DFT results

BaAg₂Ge₂ (barium silver germanide) [I4/mmm], (1 1 2) face | r²SCAN | work function φ: 3.65 eV
CaZn₂N₂ (calcium zinc nitride) [P-3m1], ion: Zn, by: vacancy | the learned potential PET-MAD (on structures that it relaxed and DFT didn't) | Em for Zn vacancy migration (ML potential): 0.07 eV | Zn vacancy migration barrier for 3D diffusion (machine-learning potential): 5.32 eV
HfO2: monoclinic HfO2 with 1 Al and 1 N added, and 1 Hf and 2 O removed, in charge state −2, structure 9db494 | r²SCAN | E_rel (start = 0): -0.25 eV
CaMgPd intermetallic [Pnma] | r²SCAN | formation energy per atom: -0.60 eV/atom
CuGaS₂ grown at 900 °C (anion share 1, Cu share 1) with Zn at a doping level of 10^18 cm⁻³ | r²SCAN | thermodynamic supersaturation: -0.811 eV
ThCoSi3 [I4mm] | r²SCAN | calculated density: 7.63 g/cc | E_hull (compound itself excluded from the hull): -19 meV/atom | cohesive energy: 5.57 eV/atom | Fermi-level density of states: 0.31 per eV per atom
CsRh₄Pb₄ intermetallic [I4/m], (1 0 0) face, another cut of the same face | PBE | specific surface energy: 0.46 J/m^2
FHfN [Fdd2] | r²SCAN | G-modulus: 77.2 GPa | tensile modulus: 201 GPa